DFT results

Compound	Case	Method	Remark	Result
α-cristobalite SiO2(101) with 4.9 single silanols per nm²	band of the Si-O stretch of OH bonded to Si (mixed with the bend of OH bonded to Si; motion of the slab's own bonds; 5 modes per cell) at the reacting site before the step O-H* + Si(nPr)Cl3 → O-Si(nPr)Cl2* + HCl, 1.6 nm² cell	r²SCAN+rVV10	not checked against measurements	IR intensity per cell from the dynamic dipole normal to the surface 370 km/mol
otherwise H-passivated (110) surface of Si	band of the rock of GeH3 bonded to Ge (2 modes per cell) at the reacting site after the step Ge2H6(g) → GeH3* + GeH3* (at two bonded surface atoms (bare Si and bare Ge)), supercell cross-section 1.3 nm²	rev-vdW-DF2	not checked against measurements; the product may have lower forms	IR intensity per cell from the dynamic dipole normal to the surface 0.8 km/mol
β-Si3N4(0001) with 6.0 NH2 and 6.0 NH per nm²	band of the wag of NH2 bonded to Hf and Si (the 4th highest in wavenumber of 4 such; one mode per cell) at the reacting site after the step N-H* + HfBr4 → N-HfBr3* + HBr, 1.5 nm² cell	DFT (PBEsol)	not checked against measurements; the product may have lower forms; less sure, as it couples to atoms that were held; rough, from few k-points	absolute IR intensity A per cell (E ∥ surface, both directions summed) 110 km/mol